Task: estimate the PBEsol on HSE06 geometries result for As at the N position paired with a Ga vacancy defect in gallium mononitride (charge -2, spin 1/2, about Cs symmetry, nucleus: Ga with 3 N at 1.95 to 1.97 Å and 1 As at 2.36 Å, 2.36 Å from the atom with the most spin, mean of 2 alike).
Answer: C_Q(⁶⁹Ga) 11.9 MHz and atomic spin population (Voronoi partitioning) 0.048 electrons